NaLiRaSnSe$_{4}$ (I$\bar{4}$, #82), +3.6% [001] uniaxial strain, lateral dimensions fixed by r2SCAN => elastic strain energy 4.328 meV atom⁻¹, σ$_{uniaxial}$ (tensile > 0) 1.242 GPa
Zr$_{2}$PtS$_{3}$Se$_{3}$ (P3m1, #156) by SevenNet-l3i5+D3(BJ) (machine-learned potential) => formation enthalpy -1.12 eV atom⁻¹